crystal & theory & dipole moment [D] \\
\hline
gaseous RhH2(SiHCl2)(CO)3 & ωB97X-D3(BJ) & 4.08 \\